Computed values

When SrIr2Sn2 (I4/mmm) is calculated with r2SCAN, the optical reflectivity R at 450 nm is 51 %, the optical reflectivity R at 550 nm is 54 %, the optical reflectivity R at 633 nm is 53 % and the optical reflectivity R at 650 nm is 52 %.